First-principles data

According to HSE, Be on Si's site next to vanadium (V, which isn't a vacancy) on Si's site in 4H-SiC (space group P63mc) (4H polytype, charge 0, spin 1/2, on the hexagonal site of Si and the quasi-cubic site of Si, about C1 symmetry, nucleus: V with 4 C at 1.85 to 1.97 Å, part of the defect, 4.45 Å from the atom with the most spin) (remark: transition-metal guests' couplings missed their lab check) has a principal ⁵¹V hyperfine value (smallest in size) of -0.91 MHz, a principal ⁵¹V hyperfine value (middle in size) of -2.87 MHz, a principal ⁵¹V hyperfine value (largest in size) of 3.21 MHz and a core-polarization part of the isotropic ⁵¹V hyperfine coupling of -2.40 MHz.